Calculated properties

Ba-site-substituted BaZrO3 in the perovskite structure (2 Ca per 8 f.u.), one quasi-random cell, stress-free, space group Pmm2, pseudocubic axes a ≤ b ≤ c, single domain at 0 K and fixed strain by DFT-LDA (remark: the same calculation in r2SCAN+rVV10 missed its lab check; the perovskite cell's tilts and polarity may come from its cation order; the cell is polar, so this may be a frozen ferroelectric's response) → mean static permittivity 44.9, static permittivity along a 50.5, static permittivity along b 42.9, static permittivity along c 41.4
undoped tetragonal HfO2 (P42/nmc) with charge-uncompensated vacancies on 3.12% of O sites, stress-free, Hf32O62 cell by HSE (remark: the same calculation in r2SCAN+rVV10 missed its lab check; functionals disagree widely) → mean static permittivity (at fixed strain) 74.1, lowest principal static permittivity (at fixed strain) 17.6, middle principal static permittivity (at fixed strain) 98.2, highest principal static permittivity (at fixed strain) 106.6
tetragonal (P42/nmc) phase of HfO2 doped with Be on 3.12% of cation sites, with 1.56% of the O sites vacant for charge compensation, clamped to the polar phase's (111) plane at 0% biaxial strain, in its own lowest orientation, one quasi-random Hf31BeO63 cell by GGA-PBEsol (remark: the same calculation in r2SCAN+rVV10 missed its lab check; the tetragonal cell is distorted, and is tetragonal only on average; linear only in small fields; the atoms moved further after the cell was relaxed, which leaves some stress) → mean static permittivity (at fixed strain) 48.6, static permittivity normal to the film (at fixed strain, with its fourfold axis at about 55° to the film's normal) 60.0, lowest principal static permittivity (at fixed strain) 20.8, middle principal static permittivity (at fixed strain) 48.9, highest principal static permittivity (at fixed strain) 76.0
m-Hf0.5Zr0.5O2 (P21/c), stress-free, one quasi-random Hf16Zr16O64 cell by r²SCAN → mean static permittivity (at fixed strain) 18.8, lowest principal static permittivity (at fixed strain) 15.5, middle principal static permittivity (at fixed strain) 19.6, highest principal static permittivity (at fixed strain) 21.4
TiO2 in the rutile structure with Sc on 1 of the Ti sites and Cl on 1 of the O sites in 8 formula units, lowest arrangement found, stress-free, space group Cm, the ideal rutile cell's axes a ≤ b, single domain at 0 K and fixed strain by GGA-PBEsol (remark: the same calculation in r2SCAN+rVV10 missed its lab check; the cell is polar, so this may be a frozen ferroelectric's response; undoped rutile TiO2 comes out much too soft) → mean static permittivity 71.4, static permittivity along a 82.4, static permittivity along b 72.2, static permittivity along c 59.7
monoclinic (P21/c) ZrO2 with Gd on 12.5% of the cation sites, Ce on 6.25% of the cation sites and compensating vacancies on 3.12% of the O sites, stress-free, one quasi-random Zr26Gd4Ce2O62 cell by HSE → mean static permittivity (at fixed strain) 20.2, lowest principal static permittivity (at fixed strain) 18.0, middle principal static permittivity (at fixed strain) 20.3, highest principal static permittivity (at fixed strain) 22.2
polar orthorhombic ZrO2 with Ce substituting for 6.25% of the cations, (111) film at -1% biaxial strain, one quasi-random Zr30Ce2O64 cell by r²SCAN (remark: not checked against measurements) → mean static permittivity (at fixed strain) 26.5, static permittivity normal to the film (at fixed strain) 27.3, mean optical permittivity 5.17, static permittivity along the long axis a (at fixed strain) 22.3, static permittivity along b (at fixed strain) 28.1, static permittivity along the polar axis c (at fixed strain) 29.1
polar Pca2₁ Hf0.5Zr0.5O2 containing Ga on 6.25% of cation sites together with compensating O-site vacancies on 1.56% of O sites, (001) film at -3% biaxial strain, one quasi-random Hf15Zr15Ga2O63 cell by GGA-PBEsol (remark: not checked against measurements) → mean static permittivity (at fixed strain) 24.1, static permittivity normal to the film (at fixed strain) 29.1, mean optical permittivity 5.29, static permittivity along the long axis a (at fixed strain) 19.8, static permittivity along b (at fixed strain) 23.5, static permittivity along the polar axis c (at fixed strain) 29.1
polar Pca2₁ ZrO2 containing Sr on 6.25% of cation sites together with compensating O-site vacancies on 3.12% of O sites, (001) film at 0% biaxial strain, one quasi-random Zr30Sr2O62 cell by r2SCAN+rVV10 (remark: not checked against measurements) → mean static permittivity (at fixed strain) 25.5, static permittivity normal to the film (at fixed strain) 28.8, mean optical permittivity 4.92, static permittivity along the long axis a (at fixed strain) 22.2, static permittivity along b (at fixed strain) 25.6, static permittivity along the polar axis c (at fixed strain) 28.8
tetragonal P42/nmc phase of ZrO2 with Sc on 6.25% of the cation sublattice, 1.56% of O sites vacant for charge compensation and a further 3.12% vacant without compensation, stress-free, one quasi-random Zr30Sc2O61 cell by HSE (remark: the same calculation in r2SCAN+rVV10 missed its lab check) → mean static permittivity (at fixed strain) 41.9, lowest principal static permittivity (at fixed strain) 20.2, middle principal static permittivity (at fixed strain) 50.4, highest principal static permittivity (at fixed strain) 55.1
polar orthorhombic (Pca21) HfO2 with Sc on 12.5% of the cation sites and compensating vacancies on 3.12% of the O sites, (001) film at +2% biaxial strain, one quasi-random Hf28Sc4O62 cell by GGA-PBEsol (remark: not checked against measurements) → mean static permittivity (at fixed strain) 25.5, static permittivity normal to the film (at fixed strain) 27.6, mean optical permittivity 5.05, static permittivity along the long axis a (at fixed strain) 22.5, static permittivity along b (at fixed strain) 26.4, static permittivity along the polar axis c (at fixed strain) 27.6
polar orthorhombic (Pca21) HfO2 with In on 6.25% of the cation sites and compensating vacancies on 1.56% of the O sites, stress-free, one quasi-random Hf30In2O63 cell by DFT-LDA → mean static permittivity (at fixed strain) 20.8, static permittivity along the long axis a (at fixed strain) 18.6, static permittivity along b (at fixed strain) 22.6, static permittivity along the polar axis c (at fixed strain) 21.3
monoclinic Hf0.5Zr0.5O2 of space group P21/c doped with La (3.12% of cation sites) and Y (3.12% of cation sites), compensated by vacancies on 1.56% of O sites, stress-free, one quasi-random Hf15Zr15LaYO63 cell by r²SCAN → mean static permittivity (at fixed strain) 19.3, lowest principal static permittivity (at fixed strain) 16.3, middle principal static permittivity (at fixed strain) 20.3, highest principal static permittivity (at fixed strain) 21.3
polar Pca2₁ HfO2 containing Sc on 6.25% of cation sites together with compensating O-site vacancies on 1.56% of O sites, (001) film at 0% biaxial strain, one quasi-random Hf30Sc2O63 cell by GGA-PBEsol (remark: not checked against measurements) → mean static permittivity (at fixed strain) 22.1, static permittivity normal to the film (at fixed strain) 22.7, mean optical permittivity 5.10, static permittivity along the long axis a (at fixed strain) 19.7, static permittivity along b (at fixed strain) 23.9, static permittivity along the polar axis c (at fixed strain) 22.7
P21/c monoclinic phase of HfO2 with Al dopants at 6.25% of cation sites and charge-neutralizing O vacancies at 1.56% of sites, clamped to the polar phase's (001) plane at +3% biaxial strain, in its own lowest orientation, one quasi-random Hf30Al2O63 cell by GGA-PBEsol (remark: not checked against measurements) → mean static permittivity (at fixed strain) 18.2, static permittivity normal to the film (at fixed strain, with its long axis in the film's plane and its twofold axis in the film's plane) 20.0, mean optical permittivity 4.82, lowest principal static permittivity (at fixed strain) 15.7, middle principal static permittivity (at fixed strain) 18.6, highest principal static permittivity (at fixed strain) 20.3
monoclinic (P21/c) HfO2 with Ga on 18.8% of the cation sites and compensating vacancies on 4.69% of the O sites, stress-free, one quasi-random Hf26Ga6O61 cell by GGA-PBEsol → mean static permittivity (at fixed strain) 17.4, lowest principal static permittivity (at fixed strain) 15.7, middle principal static permittivity (at fixed strain) 17.8, highest principal static permittivity (at fixed strain) 18.8